First-principles data

Ca3IrZn2 [Pnma], (101) surface by r2SCAN meta-GGA => surface energy γ 0.53 J m-2
kesterite Cu₂BeSnSe₄, (123) surface by r2SCAN+rVV10 (remark: may be polar) => surface energy γ 0.64 J m-2
BaCrO₄ [I4₁/a], (112) surface, spin-restricted by r2SCAN meta-GGA => surface energy γ 0.42 J m-2
Fe₁₀OF₁₉ [Amm2], (015) surface by r2SCAN+U+rVV10 => surface energy γ 0.89 J m-2
Mn₂CoAl₂B₂ [Cmmm], (111) surface by r2SCAN meta-GGA => surface energy γ 2.12 J m-2
MgAuIn [F4̄3m], (110) surface by r2SCAN+rVV10 => surface energy γ 1.02 J m-2
Sc₆GaS₄ [Cmcm], (130) surface, terminated at a different atomic plane by DFT (PBEsol) => surface energy γ 1.14 J m-2
CaBiO₃ [P2₁/c], (111) surface by r2SCAN+rVV10 => surface energy γ 0.99 J m-2